{"formula": "Si", "sg": "Fd3̄m", "case": "(111) cleavage with Zn replacing Si atoms at the fracture plane, 1.95 Zn per nm² or 1 per 4 primitive cells of the plane, neutral cell, cut between atomic planes 2.36 Å apart", "xc": "PBEsol on rescaled r2SCAN geometries", "remark": "not checked against measurements; may depend on the slab's thickness; less certain, as the guest may lift the face's reconstruction", "change in the relaxed work of separation per Zn atom (its segregation energy from the crystal to the new surface, negative if it embrittles) [eV]": -1.54, "relative change in the relaxed work of separation (from the pure crystal's) [%]": -17.0, "relaxed work of separation (both faces together) [J/m²]": 2.35}